C₅H₆Cl₂GaN (P-1) | r2SCAN+rVV10 | effective electron mass at 10° to the b* axis: 2.9 m_e | electron effective mass at 9° from the a axis: 8.6 m_e
Cs2SbF5 (Cmcm) | r2SCAN | electron effective mass along the a axis: 1.1 m_e | electron effective mass m_e* along the c direction: 1.2 m_e | electron effective mass along the b axis: 2.5 m_e
K₂Fe₂O(AsO₄)₂ (Pnma) | r2SCAN+U | electron effective mass along the b axis: 0.92 m_e
Cs2CdPdCl6 (I4/mmm) | r2SCAN+rVV10 | in-plane (ab) electron effective mass: 1.5 m_e | electron effective mass m_e* along the c direction: 0.55 m_e
RbUO₃Cl (P2₁/m) | r2SCAN | electron effective mass along the b axis: 7.8 m_e
Sm₂TmIn₃Se₆ (C2/m) | r2SCAN+rVV10 | electron effective mass along the a axis: 0.47 m_e | electron effective mass along the b axis: 0.54 m_e | effective mass of electrons along the ab-plane normal: 5.2 m_e
NbVO₄ (C2/m) | r2SCAN+U | electron effective mass in a direction tilted 6 degrees from the c axis: 4.5 m_e | electron effective mass along the b axis: 7.4 m_e | effective mass of conduction electrons along a direction inclined 6° to the reciprocal lattice vector a*: 12 m_e
InSbSe3 (Pnma) | r2SCAN+rVV10 | electron effective mass along the b axis: 0.19 m_e | electron effective mass m_e* along the c direction: 0.59 m_e | electron effective mass along the a axis: 1.2 m_e
YS2 (Pnma) | r2SCAN | electron effective mass along the a axis: 0.33 m_e | electron effective mass m_e* along the c direction: 0.36 m_e | electron effective mass along the b axis: 0.57 m_e
barium tetraphosphate (Ba₃P₄O₁₃) (P1) | r2SCAN | electron effective mass along a direction 15° from [111]: 0.49 m_e | electron effective mass along a direction 14° from [10−1]: 0.50 m_e | electron effective mass along a direction 2° from [1−10]: 0.57 m_e
C₁₇H₁₇O₅P (P2₁) | r2SCAN+rVV10 | electron effective mass in a direction tilted 5 degrees from the c axis: 22 m_e
EuMnI₄ (P2/m) | r2SCAN+U+rVV10 | electron effective mass m_e* along the c direction: 0.49 m_e | electron effective mass along the b axis: 0.66 m_e | electron effective mass along the a axis: 16 m_e